Compound	Space group	Case	Theory	Result
2H-barium nickelate	-	point defect Br_{O}, dopant: Br, 2.78%	PBEsol	total spin moment per cell 1 Bohr magnetons; largest atomic spin magnetic moment 0.307 Bohr magnetons
AuNb3	P4/mmm, No. 123	-	WC	electronic DOS in a window of about ±0.2 eV centered on the Fermi energy 0.966 states/eV per atom; mean carrier speed at the Fermi energy 3.634 10⁵ m/s